Calculated properties

1. amorphous InGaZnO₄ generated with a cooling rate of 3 K/ps, O atom (bonded to 1 In, 1 Ga and 2 Zn; to 1 In, 2 Ga and 1 Zn without the defect; 3.66 Å from the defect) at interstitial H (charge -1; as a hydroxyl; nearest metals Ga at 2.4 Å, In at 2.5 Å, Zn at 2.6 Å, In at 2.6 Å and Ga at 3.5 Å): LAK on r2SCAN geometries (remark: such values missed their lab check; a learned potential made the glass; metals trap two of the electrons, and in HSE06 such forms are almost never as stable as charge +1; includes a lasting rearrangement of the glass) ¹⁷O NMR quadrupolar coupling parameter C_Q -3.72 MHz